Calculations on a Zn atom (bonded to 4 O; 3.61 Å from the defect) at an O vacancy with one H 2.4 Å away (charge -1; as H on metal; the missing O was bonded to 2 In, 1 Ga and 1 Zn; the metals nearest to the vacant site are In at 1.7 Å, Ga at 1.9 Å, Zn at 2.3 Å, In at 2.6 Å and Zn at 3.4 Å) in amorphous In-Ga-Zn-O (In:Ga:Zn = 1:3:6) with LAK on r²SCAN geometries (remark: such values missed their lab check; a learned potential made the glass; it may ionize in a larger cell; metals trap two of the electrons, and in HSE06 such forms are almost never as stable as charge +1) yield a ⁶⁷Zn NMR quadrupolar coupling parameter C_Q of -26.7 MHz. With r2SCAN, we obtain for a Zn atom (bonded to 4 O; 3.61 Å from the defect) at interstitial H (charge -1; as H on metal; nearest metals Zn at 1.6 Å, Zn at 1.7 Å, Zn at 2.5 Å, Zn at 3.0 Å and Ga at 3.0 Å) in amorphous Ga-Zn oxide (Ga:Zn = 1:5) (remark: such values missed their lab check; a learned potential made the glass; usually not the lowest form at this charge; includes a lasting rearrangement of the glass) a ⁶⁷Zn NMR quadrupolar coupling parameter C_Q of 11.7 MHz and a quadrupolar asymmetry parameter η_Q of 0.58.